Relaxed structures from a DFT study of these cases:
- interstitial P in W (Pm-3n)
- a neutral W vacancy in W (Pm-3n); the lowest of the inequivalent W sites
- P trapped at a vacancy in W (Pm-3n); the lowest of the inequivalent W sites
- P migration by the interstitial mechanism in W (Pm-3n)

They can include metastable forms, forms that only their symmetry keeps from distorting, and reference structures, such as a clean host or a free molecule. Many lattices were held, and may come from another functional. Learned potentials proposed many of the starting structures, and made any amorphous part.

A supercell (1 P and 128 W atoms), relaxed in r2SCAN:
129
Lattice="10.1211 0 10.1211 0 10.1211 10.1211 -10.1211 0 10.1211" pbc="T T T"
W -1.262 -0.001 2.528
W -0.021 2.53 3.796
W 0.002 0.005 5.056
W -2.529 1.272 5.061
W 2.53 1.266 5.076
W -0.001 5.061 5.064
W 0.001 2.533 6.323
W -6.326 -0.001 7.588
W -3.791 0.003 7.586
W -1.257 0.001 7.582
W 1.269 0.003 7.586
W 3.795 0.004 7.591
W -2.529 2.533 7.593
W 2.527 2.535 7.592
W -1.268 5.061 7.593
W 1.257 5.061 7.599
W -5.044 2.511 8.834
W 0.012 2.535 8.847
W 5.052 2.532 8.862
W -0.004 7.593 8.861
W 5.064 0.005 10.122
W 10.12 0.005 10.124
W -7.604 1.246 10.104
W -2.428 1.229 10.092
W 2.54 1.276 10.123
W 7.58 1.259 10.123
W -2.511 3.784 10.122
W 2.531 3.798 10.119
W 0.004 5.061 10.118
W 5.052 5.052 10.127
W -2.515 6.325 10.122
W 2.531 6.323 10.13
W -4.71 2.181 11.388
W 0.031 2.528 11.373
W 5.062 2.529 11.386
P -6.279 3.741 11.379
W 0.001 7.59 11.386
W 6.332 0.01 12.649
W 2.539 2.539 12.646
W -1.269 5.056 12.643
W 1.268 5.06 12.642
W 6.315 5.051 12.65
W -2.535 7.592 12.649
W 1.28 0.008 12.653
W 3.808 0.026 12.654
W -7.635 2.506 12.688
W -2.45 2.5 12.686
W 7.585 2.526 12.651
W -3.774 5.073 12.668
W 3.793 5.06 12.653
W 2.53 7.587 12.654
W 1.265 10.106 12.651
W -6.335 5.364 12.935
W -5.04 2.512 13.941
W 0.008 2.53 13.903
W 5.058 2.538 13.912
W -0.003 7.595 13.911
W 5.055 7.578 13.925
W -5.04 7.676 13.947
W 5.064 0.025 15.187
W -2.533 1.261 15.187
W 2.528 1.281 15.18
W -7.594 3.806 15.192
W -2.529 3.795 15.185
W 2.526 3.807 15.159
W 7.587 3.795 15.182
W -5.039 5.086 15.239
W -0.008 5.066 15.158
W 5.056 5.064 15.18
W -2.53 6.331 15.177
W 2.529 6.333 15.173
W 7.588 6.321 15.186
W -2.527 8.863 15.181
W 2.53 8.858 15.179
W 5.058 10.119 15.18
W -7.617 6.359 15.265
W -5.072 2.537 16.442
W -0.02 2.526 16.429
W -0.004 7.599 16.438
W 5.057 7.589 16.449
W 5.054 2.541 16.453
W -5.057 7.61 16.464
W 1.231 5.087 17.626
W 1.26 0 17.716
W -2.556 2.527 17.707
W 2.504 2.509 17.654
W -6.337 5.065 17.734
W -3.812 5.063 17.714
W -1.286 5.068 17.692
W 3.785 5.064 17.701
W 6.325 5.061 17.697
W -7.597 7.598 17.735
W -2.529 7.594 17.706
W 2.529 7.592 17.708
W 7.586 7.589 17.717
W 6.319 10.12 17.712
W -0.087 2.509 18.946
W -5.06 7.583 18.99
W 0 7.597 18.972
W 5.061 7.611 18.976
W 2.218 3.807 19.952
W -2.557 3.782 20.239
W -0.072 5.091 20.219
W 5.086 5.105 20.207
W -2.539 6.311 20.24
W 2.502 6.361 20.228
W -2.507 8.832 20.235
W -7.586 8.861 20.25
W 2.541 8.86 20.241
W 7.591 8.853 20.245
W -5.03 10.042 20.208
W 0.029 10.116 20.236
W -0.016 2.533 21.499
W -5.059 7.56 21.521
W -0.005 7.596 21.507
W 5.058 7.606 21.515
W -1.27 5.05 22.773
W 1.23 5.087 22.787
W -2.525 7.562 22.778
W 2.501 7.66 22.795
W -3.759 10.018 22.802
W -6.315 10.102 22.772
W -1.241 10.098 22.78
W -0.006 7.59 24.042
W -2.531 8.848 25.312
W 2.523 8.876 25.322
W -0.003 10.119 25.308
W -0.008 7.595 26.576
W -1.272 10.118 27.833

A supercell (1 P and 127 W atoms), relaxed in r2SCAN:
128
Lattice="10.1211 0 10.1211 0 10.1211 10.1211 -10.1211 0 10.1211" pbc="T T T"
W -1.124 0.018 2.522
W -0.003 2.57 3.804
W -5.049 -0.001 5.053
W 0.007 0.006 5.087
W -2.519 1.268 5.054
W 2.518 1.275 5.073
W 0 2.534 6.337
W -6.322 0.001 7.58
W -1.267 0.003 7.598
W 1.266 0.001 7.601
W 3.8 0.001 7.593
W -2.53 2.53 7.591
W 2.532 2.531 7.591
W -1.267 5.064 7.592
W 1.264 5.062 7.589
W -5.062 2.528 8.853
W 0 2.53 8.861
W 5.068 2.527 8.854
W 0.009 7.6 8.851
W -10.079 0.009 10.15
W -0.002 0.001 10.127
W 5.075 0 10.125
W -7.59 1.273 10.088
W -2.539 1.268 10.124
W 2.536 1.263 10.123
W 7.608 1.269 10.133
W -2.538 3.796 10.124
W 2.529 3.79 10.121
W -5.063 5.059 10.125
W -0.003 5.061 10.121
W 5.06 5.06 10.122
W -2.526 6.329 10.127
W 2.528 6.315 10.119
W -5.079 2.518 11.383
W -0.005 2.53 11.39
W 5.069 2.526 11.384
W 0.01 7.579 11.377
W -6.462 0.006 12.632
W 6.393 0.001 12.647
W -7.633 2.496 12.64
W -6.329 5.05 12.649
W 1.262 5.054 12.649
W 3.795 5.057 12.649
W 2.517 7.577 12.644
W -3.857 0.003 12.651
W -1.291 0.001 12.653
W -2.546 2.526 12.652
W 2.532 2.525 12.65
W 7.597 2.528 12.654
W -3.801 5.054 12.652
W -1.271 5.059 12.651
W 6.322 5.067 12.651
W -2.515 7.599 12.656
P 1.273 9.792 13.033
W -5.084 2.516 13.915
W -0.006 2.526 13.913
W 5.067 2.526 13.913
W -5.05 7.592 13.914
W 0.005 7.557 13.931
W 5.043 7.598 13.916
W -0.007 0 15.181
W -2.543 1.266 15.18
W 2.533 1.262 15.178
W -7.599 3.799 15.173
W -2.541 3.793 15.18
W 2.529 3.788 15.179
W 7.588 3.798 15.18
W -5.066 5.056 15.176
W -0.005 5.053 15.181
W 5.059 5.06 15.178
W -7.592 6.329 15.177
W -2.53 6.324 15.181
W 2.528 6.313 15.183
W 7.584 6.329 15.182
W 2.525 8.838 15.22
W -2.515 8.855 15.175
W 5.044 10.117 15.174
W -5.066 2.524 16.444
W -0.002 2.527 16.442
W 5.066 2.528 16.444
W -5.055 7.591 16.444
W 5.06 7.59 16.448
W 0.001 7.588 16.461
W -1.263 0.002 17.721
W 1.264 0.001 17.712
W -2.528 2.526 17.715
W 2.534 2.533 17.703
W -6.323 5.059 17.71
W -3.797 5.058 17.709
W -1.268 5.061 17.711
W 1.264 5.059 17.713
W 3.799 5.061 17.712
W 6.326 5.063 17.712
W -7.587 7.591 17.702
W -2.529 7.593 17.713
W 2.534 7.589 17.721
W 7.596 7.596 17.716
W -3.796 10.12 17.706
W 6.329 10.12 17.719
W 0.007 2.527 18.969
W -5.059 7.591 18.974
W 0 7.594 18.986
W 5.07 7.592 18.979
W -2.53 3.797 20.244
W 2.523 3.803 20.245
W -0.004 5.068 20.24
W -2.536 6.329 20.244
W 2.531 6.33 20.246
W -7.59 8.845 20.2
W -2.537 8.858 20.246
W 2.537 8.858 20.248
W -5.068 10.119 20.245
W 7.612 8.856 20.255
W -0.003 2.561 21.5
W -5.073 7.598 21.506
W -0.003 7.594 21.512
W 5.073 7.593 21.508
W -1.27 5.071 22.772
W 1.264 5.057 22.771
W -2.543 7.599 22.774
W 2.536 7.59 22.772
W 1.265 10.118 22.776
W 3.82 10.12 22.772
W -0.004 7.595 24.035
W -0.004 5.069 25.302
W -2.542 8.857 25.302
W 2.535 8.857 25.297
W -0.001 7.595 26.564

A supercell (1 P and 127 W atoms), relaxed in r2SCAN:
128
Lattice="10.1211 0 10.1211 0 10.1211 10.1211 -10.1211 0 10.1211" pbc="T T T"
W -1.268 0 2.491
W 1.269 0 2.492
W 0 2.534 3.799
W 0 0 5.043
W -2.528 1.265 5.05
W 2.528 1.265 5.05
W -5.061 0 5.06
W 5.061 0 5.06
W 0 5.061 5.06
W 0 2.529 6.325
W -6.32 0 7.586
W -3.797 0 7.591
W -1.262 0 7.585
W 1.262 0 7.585
W 3.797 0 7.591
W 6.321 0 7.587
W -2.531 2.531 7.589
W 2.531 2.531 7.589
W -1.263 5.071 7.593
W 1.263 5.071 7.592
W -5.069 2.527 8.857
W 0 2.537 8.86
W 5.07 2.527 8.857
W 0.001 7.63 8.851
W -5.078 0 10.121
W 0 0 10.121
W 5.077 0 10.121
W -7.63 1.27 10.121
W -2.536 1.263 10.121
W 2.536 1.262 10.121
W 7.629 1.27 10.121
W -2.529 3.797 10.121
W 2.529 3.797 10.121
W -5.06 5.061 10.121
W 0 5.078 10.121
W 5.061 5.061 10.121
W -2.535 6.322 10.121
W 2.535 6.321 10.121
P -0.001 10.12 10.122
W -5.069 2.527 11.384
W 0 2.537 11.382
W 5.07 2.527 11.384
W -0.001 7.63 11.391
W -7.591 2.529 12.649
W 7.592 2.529 12.649
W -1.263 5.071 12.649
W 1.263 5.071 12.649
W -2.53 7.592 12.649
W 2.53 7.592 12.649
W -6.321 0 12.655
W -3.797 0 12.65
W -1.262 0 12.657
W 1.263 0 12.656
W 3.797 0 12.651
W 6.321 0 12.656
W -2.531 2.531 12.652
W 2.531 2.531 12.652
W -6.326 5.06 12.653
W -3.795 5.061 12.653
W 3.795 5.061 12.653
W 6.326 5.06 12.653
W -5.062 2.532 13.914
W 0 2.528 13.917
W 5.062 2.532 13.914
W -5.059 7.589 13.914
W 0 7.587 13.92
W 5.059 7.589 13.914
W 0 0 15.198
W -2.528 1.265 15.192
W 2.528 1.265 15.192
W -7.59 3.793 15.179
W -2.531 3.793 15.184
W 2.531 3.793 15.183
W 7.59 3.793 15.179
W -5.061 5.06 15.181
W 0 5.061 15.182
W 5.06 5.061 15.181
W -7.59 6.328 15.184
W -2.531 6.328 15.179
W 2.531 6.328 15.179
W 7.59 6.328 15.184
W -2.528 8.856 15.171
W 2.528 8.856 15.171
W -5.059 2.532 16.448
W 0 2.534 16.443
W 5.059 2.532 16.448
W -5.062 7.589 16.448
W 0 7.592 16.446
W 5.062 7.589 16.448
W -2.53 2.529 17.714
W 2.53 2.529 17.714
W -1.263 5.05 17.714
W -6.326 5.061 17.71
W -3.795 5.06 17.709
W 1.263 5.05 17.714
W 3.795 5.06 17.71
W 6.326 5.061 17.71
W -7.591 7.592 17.714
W -2.531 7.59 17.71
W 2.531 7.59 17.71
W 7.592 7.592 17.714
W -1.268 0 17.75
W 1.269 0 17.75
W 0 2.491 18.973
W -5.07 7.594 18.979
W 0 7.584 18.981
W 5.069 7.594 18.979
W -2.535 3.8 20.242
W 2.536 3.8 20.242
W 0 5.042 20.242
W -2.529 6.324 20.242
W 2.528 6.324 20.242
W -7.628 8.851 20.242
W -2.536 8.858 20.242
W 2.536 8.858 20.242
W 7.629 8.851 20.242
W 0.001 2.492 21.512
W -5.069 7.594 21.505
W 0 7.584 21.503
W 5.07 7.594 21.505
W 1.263 5.05 22.77
W -1.263 5.05 22.77
W -2.531 7.59 22.774
W 2.531 7.59 22.774
W 0 7.592 24.038
W -2.528 8.856 25.313
W 2.527 8.856 25.313
W 0 7.587 26.564
